Within r2SCAN+rVV10, an unsupported 8-cation-layer Hf0.5Zr0.5O2 (100) slab cleaved from the tetragonal P42/nmc phase (indexed on a 3.6 × 3.6 × 5.2 Å cell, Hf and Zr in alternate planes, at -1.5% biaxial strain, bare) (remark: not checked against measurements; the film left that phase as it relaxed, and what it became depends on the search) is found to have a half the slab's total excess 2D stress along the 5.10 Å lattice vector (tensile positive) of -7.13 N/m, a half the slab's total excess 2D stress perpendicular to the 5.10 Å lattice vector (tensile positive) of 9.82 N/m and an abs. excess shear stress (per face, along the 5.10 Å cell axis) of 0.07 N/m.